First-principles data

ZnTe in F-43m, Sb on Zn's site, charge +1, no free-carrier scattering, 1e20 defects/cm³ by HSE06 (partly with r2SCAN force constants) + T-matrix and Boltzmann transport (remark: the same calculation in r2SCAN missed its lab check on dopants that give free carriers; the defect's scattering is probably a little low; from a small supercell, whose images affect the defect strongly) → lattice contribution to thermal conductivity at room temperature including boundary scattering with Lb = 20 nm 2.21 W/mK, lattice contribution to thermal conductivity at room temperature including boundary scattering with Lb = 100 nm 3.81 W/mK, lattice contribution to thermal conductivity at room temperature including boundary scattering with Lb = 1000 nm 5.59 W/mK
Ta2N in P-3m1, no. 164, freestanding 0.47-nm-thick (01-11)-oriented thin film, 6 atomic layers, both faces Ta-terminated and cut 0.18 Å above the next N layer by r2SCAN meta-GGA (remark: this method missed its lab check on elements' work functions) → work function 3.67 eV
SnO2 (P42/mnm) with I on 1.04% of the O sites (5.7×10²⁰ cm⁻³), periodic array of neutral dopants, at the undoped r2SCAN lattice, site symmetry m, no spin-orbit coupling by LAK on r2SCAN geometries (remark: not checked against measurements; another form is close in energy, and other methods may prefer it) → calculated in-gap impurity band centroid above the valence band edge 0.21 eV, calculated lower edge of the in-gap impurity band relative to the VBM 0.19 eV, calculated E_top − E_VBM for the impurity band in the gap 0.24 eV, electron occupancy of the impurity band in the bandgap 100 %, projection of the in-gap impurity band onto the I atom 34 %, fraction of the in-gap impurity band localized on the nearest neighbors of I 2 %
gaseous GaMe(iBu), name: isobutyl(methyl)gallium by G0W0@ωB97X-D3(BJ)//ωB97X-D3(BJ) (remark: not checked against measurements) → binding energy of occupied level 1, counted from the highest, with levels of like energy grouped 6.9 eV, binding energy of occupied level 2, counted from the highest, with levels of like energy grouped 9.1 eV, binding energy of occupied level 3, counted from the highest, with levels of like energy grouped 9.7 eV, binding energy of occupied level 4, counted from the highest, with levels of like energy grouped 11.7 eV, binding energy of occupied level 5, counted from the highest, with levels of like energy grouped 12.2 eV, binding energy of occupied level 6, counted from the highest, with levels of like energy grouped 12.9 eV
Mo3Si in Pm-3n, no. 223, vacancy-mediated Ni diffusion, on Mo's site, paired with a vacancy of Mo, rich limits set by the pure elements or spontaneous vacancies, ignoring other compounds by PBEsol on r2SCAN geometries (remark: the same calculation in r2SCAN missed its lab check; an upper bound; diffusion in real samples may be far faster) → Ea for diffusion, equilibrium cv, Mo-rich 4.01 eV, Ea for diffusion, equilibrium cv, Si-rich 3.51 eV
the reaction SiH3CH3* → CH3* + SiH3* on Si-terminated NiSi2(111) precovered with 15.6 Ni per nm², 1.15 nm² cell by r2SCAN+rVV10//rev-vdW-DF2 (remark: the same calculation in rev-vdW-DF2 missed its lab check on clean surfaces' barriers; it binds differently on the clean surface) → coverage-induced shift of the transition-state energy from its clean-surface value, both relative to the gas phase -2.50 eV
bare CoSi2(111), ending in a Si-Co-Si trilayer, ordered monolayer of the thiol C4H10S (R-SH → RS* + ½ H2, R = butyl), 5.47 molecules per nm², 2 per cell by BEEF-vdW on rev-vdW-DF2 geometries (remark: not checked against measurements) → energy change per molecule on reaction of the gas with the uncoated surface (negative if energy is released) -0.72 eV, substrate work function before coating 5.36 eV
clean Cu(111) surface after addition of 1.5 I/nm², recoil ejection of CuI from the surface, kick along the outward normal to the group CuI as a whole with ligands that it shared with its neighbours, which has 9 Cu-Cu and 2 I-Cu bonds to the surface and whose Cu lies 2.22 Å below the highest atom, 0.66 nm² cell at 0 K, one trajectory after a recoil of 5.343 eV by r2SCAN molecular dynamics → rise in potential energy 248.76 fs into the simulation 4.25 eV, rise in potential energy 337.05 fs into the simulation 4.38 eV
bare Rh(111), ordered monolayer of the phosphonic acid C18H39O3P (R-PO(OH)2 → RPO3H* + ½ H2, R = octadecyl), 4.6 molecules per nm², 2 per cell by optB88-vdW on rev-vdW-DF2 geometries (remark: this kind of calculation missed its lab check; such changes were mostly too negative; noisy by about 0.05 eV) → ΔΦ -1.48 eV
amorphous In2O3, O atom (neighbours In at 2.15 Å (which has 6 O), In at 2.16 Å (5 O), In at 2.19 Å (5 O), In at 2.33 Å (4 O); 2.47 Å from the defect) at an O vacancy holding two H (charge 0; as two H on metals; the missing O was bonded to 4 In; nearest metals In at 2.0 Å, In at 2.2 Å, In at 2.3 Å, In at 2.4 Å and In at 3.3 Å) by r2SCAN meta-GGA (remark: such values missed their lab check; a learned potential made the glass) → C_Q (e²qQ/h) of ¹⁷O 2.47 MHz, EFG asymmetry parameter η 0.42
OH⁻ cleavage of the Si-O bond in Si(GeH3)3-OH, a cluster model of SiGe, in aqueous solution, 3 further explicit waters, etchant at 1 mol/L, associative path by LC-ωPBE-D3(BJ)/SMD//B3LYP-D4 (remark: this method missed its lab check; the change with temperature is unreliable) → log₁₀(k_TST/s⁻¹) per bond (80 °C, [etchant] = 1 M) 3.9
non-crystalline HfO2 carrying 6.7 fluorine atoms per nm² of surface, surface F atom (bonded to Hf; 1.8 Å below the adsorbate-free surface's top heavy atom) beside intact adsorbed ZnEt2, coverage 0.84 per nm² by r2SCAN+rVV10 (remark: one small patch, and a learned potential made the glass; the surface is metastable, as it has a lower form; a bond of the surface opens) → d_F-Hf 1.98 Å
zircon-type HfSiO4, Ge incorporated on the Hf sublattice, net spin 1 μB at charge +1 and 0 μB at charge 0 by HSE06 hybrid DFT (remark: such energies were too low in their lab check) → Eem^vert (e⁻ capture, initial q = +1) 5.43 eV, vertical absorption energy for exciting a valence band electron to the defect at charge +1 1.81 eV
complex of Mo(SiH3)I3 with SiH3I resulting from gas-phase silyl group transfer between MoI4 and Si2H6, triplet by ωB97M-V//ωB97X-D3(BJ) (remark: not checked against measurements) → H − H(separated reactants) at 298 K -11.4 kJ/mol
free-standing (210) slab of antipolar orthorhombic (Pbca) Hf0.5Zr0.5O2 with 8 cation layers, indexed on a 10.0 × 5.2 × 5.1 Å cell, Hf and Zr in alternate planes, with 3 H2O taken up on each face per 73 Å² cell by PBEsol on r2SCAN+rVV10 geometries (remark: not checked against measurements) → formation energy relative to monoclinic P21/c bulk and gas-phase H2O at 0 K 171.7 meV per cation, bulk energy of the parent phase with respect to monoclinic P21/c bulk 41.1 meV per cation
(0001) face of beta-Si3N4 carrying 6.0 NH2 sites and 6.0 NH sites per nm², band of the Si-N stretch of NH2 bonded to Hf and Si (one mode per cell) at the reacting site after the step N-Hf(NH2)(NMe2)2* + NH3 → N-Hf(NH2)2(NMe2)* + HNMe2 (earlier: Hf(NMe2)4 binds at N-H and loses NMe2 as HNMe2, then NH3 replaces the grafted group's NMe2 with NH2, releasing HNMe2), 1.5 nm² cell by rev-vdW-DF2 (remark: such values missed their lab check in r2SCAN+rVV10; the product may have lower forms) → wave number (harmonic) 770 cm^-1
bulk CdTe (F-43m) in which 6.25% of the cadmium sites are occupied by aluminum (impurity density 9.0×10²⁰ cm⁻³), periodic array of neutral dopants, at the undoped r2SCAN+rVV10 lattice, no spin-orbit coupling by r2SCAN meta-GGA (remark: not checked against measurements) → EF − EC (rigid-band approximation, undoped host at the same electron concentration) 1.141 eV, g(EF) of the undoped host in the rigid-band model at equal electron concentration 5.1e+21 per eV per cm³
H3PO4-assisted hydrolysis of the Si–N bond of SiF2-NH in the SiF2NH(SiH2NH)3 ring (a silicon nitride cluster model) in aqueous solution, 3 further explicit waters, etchant at 1 mol/L, associative path by LC-ωPBE-D3(BJ)/SMD//B3LYP-D4 (remark: this method missed its lab check; ωB97M-V's Si-N barriers are far below those from measured etch rates) → ΔG‡ at 25 °C (maximum rise in G from the reactants or any prior minimum) 79.0 kJ/mol, log₁₀(k_TST/s⁻¹) per bond (25 °C, [etchant] = 1 M) -1.0
reaction SiH2Cl2* → SiH2Cl* + Cl* on Ru/Si-terminated CsCl-type RuSi(110) with 16.5 Ru per nm² preadsorbed, 0.97 nm² cell by harmonic transition-state theory on r2SCAN+rVV10//rev-vdW-DF2 (remark: the same calculation in rev-vdW-DF2 missed its lab check on clean surfaces' barriers; the surface itself rearranges; the program warned about an electronic state; an adsorbed state may be short-lived; a lower path, on which other bonds change too, may exist; the path may rise further; only an estimate, as no saddle converged) → log10 of the site-normalized backward rate constant in s⁻¹ at unit coverages, 300 °C -14.9
m-ZrO2(-111) fluorinated to 18.0 F atoms/nm², recoil ejection of F from the surface, kick along the outward normal to the F atom, which has 1 F-Zr bond to the surface and is outermost, 1.33 nm² cell at 0 K by RPBE on r2SCAN geometries (remark: not checked against measurements) → energy to remove a neutral F atom to infinity without relaxation 6.31 eV
GaAl3P4 in P-43m, Pt on Ga's site, an ordered alloy by r2SCAN with HSE06 band edges (remark: a charge may not be stable) → highest stable charge state 2 e
3C-SiC in F-43m, no. 216, Cu incorporated on the C sublattice, neutral, 3 unpaired electrons by r2SCAN + T-matrix and Boltzmann transport (remark: this method missed its lab check; leaves out scattering by the defect's spin or reorientation; may not be converged in the phonon mesh; rough, as it's largely extrapolated to long waves) → κ_lat(300 K) at a defect concentration of 1×10²¹ cm⁻³ 82.6 W/mK
In on Mo's site in amorphous MoN, mean over sites by PBEsol on r2SCAN geometries (remark: not checked against measurements; a learned potential made the glass) → E_sub with μ_In and μ_Mo set to the bulk elements 2.50 eV
Si(110) slab with H atoms on the remaining surface sites, band of the symmetric Ge-H stretch of GeH3 bonded to Ge (one mode per cell) at the reacting site after the step GeH4(g) → GeH3* + H* (at two bonded surface atoms (bare Ge and bare Ge)), 1.3 nm² cell by DFT (PBEsol) (remark: not checked against measurements; the product may have lower forms; rough, from few k-points) → in-plane IR intensity per cell (x + y) 3.2 km/mol
amorphous ternary oxide containing indium and gallium in a mole ratio of 1 to 2, O atom (bonded to 1 In and 2 Ga; to 2 In and 2 Ga without the defect; 2.91 Å from the defect) at an O vacancy holding one H (charge -1; as H on metal; the missing O was bonded to 2 In and 1 Ga; nearest metals Ga at 1.6 Å, In at 2.4 Å, In at 2.5 Å, Ga at 3.2 Å and Ga at 3.4 Å) by r2SCAN meta-GGA (remark: such values missed their lab check; a learned potential made the glass; metals trap two of the electrons, and in HSE06 such forms are almost never as stable as charge +1; includes a lasting rearrangement of the glass) → C_Q (e²qQ/h) of ¹⁷O 6.39 MHz, EFG asymmetry parameter η 0.34
WCl6_ads + AlH3_ads → WCl5_ads + AlH3Cl_ads over W(110) by optB88-vdW//rev-vdW-DF2 (remark: the same calculation in rev-vdW-DF2 missed its lab check; close to its periodic image, so may depend on the cell's size; the path may rise further; only an estimate, as no saddle converged; further bonds break past the saddle) → E_act vs. separately adsorbed reactants 0.52 eV
H-Ge(111) surface with each top Ge atom singly terminated, etch step (*Ge)SiHF2 + HF(g) + H2O(g) → *GeH + H2O(g) + SiHF3(g) (HF breaking the last Si-Ge back bond, with H2O as the proton's relay), 1.25 nm² cell by RPBE//r2SCAN+rVV10 (remark: r2SCAN+rVV10 missed its lab check on barriers; a lower path may exist; other bonds change too) → E_act (adsorbed reactants → TS) 1.18 eV, E(TS) − E(separated reactants) 1.06 eV, reverse activation barrier with respect to the adsorbed final state 2.27 eV
vapor-phase ligand-exchange reaction of Hf(N(CH3)2)4 with BCl3 to Hf(N(CH3)2)3Cl + BCl2N(CH3)2 by transition-state theory with Eckart tunneling on ωB97M-V//ωB97X-D3(BJ) (remark: not checked against measurements; in ωB97M-V at 300 °C it's limited by collisions, so only an upper bound; overstated, as the saddle lies below the reactants) → log₁₀ reaction probability per collision (100 °C, high-pressure limit) 0.0, log₁₀ reaction probability per collision (200 °C, high-pressure limit) 0.0, log₁₀ reaction probability per collision (300 °C, high-pressure limit) 0.0, log₁₀ reaction probability per collision (400 °C, high-pressure limit) 0.0
AlN(0001), with NH2 on three in four of the top Al atoms and NH3 on the rest, C atom (in C5HF6O2, which has no bond to the surface; bonded to O and 2 C; one of 2 alike) of reacted hexafluoroacetylacetone (enol) (split into C5HF6O2 (with no bond to the surface) and H (on N)), coverage 1.00 per nm² by r2SCAN ΔSCF on r2SCAN+rVV10 geometries (remark: not checked against measurements; the slab has an unscreened polarization field; other products may be lower) → core-level C 1s binding-energy shift (relative to C bonded to O and 2 C in gaseous Hhfac, a mean over 2 such atoms) -3.48 eV, initial-state part of the C 1s shift (relative to C bonded to O and 2 C in gaseous Hhfac, a mean over 2 such atoms) -2.48 eV, final-state (screening) part of the C 1s shift (relative to C bonded to O and 2 C in gaseous Hhfac, a mean over 2 such atoms) -1.00 eV
low-density a-InGaZnO4 model with ρ = 4.75 g·cm⁻³, Ga atom (bonded to 4 O; 3.03 Å from the defect) at an O vacancy holding two H (charge 0; as two H on metals; the missing O was bonded to 2 In, 1 Ga and 1 Zn; nearest metals In at 2.0 Å, Ga at 2.3 Å, Zn at 2.6 Å, In at 2.6 Å and Zn at 3.5 Å) by HSE06 on r2SCAN geometries (remark: such values missed their lab check; a learned potential made the glass; includes a lasting rearrangement of the glass) → gallium-71 quadrupolar coupling C_Q -20.2 MHz
rutile SnO2, N incorporated on the O sublattice, net spin 0 μB at charge +5 and 1 μB at charge +4 by DD-r2SCAN (remark: it has rearranged away from the named sites; the same atoms are lower as another defect; an unsure charge correction; such values missed their lab check) → 0 K emission peak width (FWHM) for capture of a CBM electron by the +5 charge state 0.58 eV
Ti(CH3NCH2)(N(CH3)2)Cl2 adsorbed on Si-terminated C49-TiSi2(021) (axes a < c < b) by RPBE//rev-vdW-DF2 (remark: the same calculation in rev-vdW-DF2 missed its lab check) → formation energy w.r.t. Ti(s) + CH4(g) + NH3(g) + HCl(g) + H2(g) 1.77 eV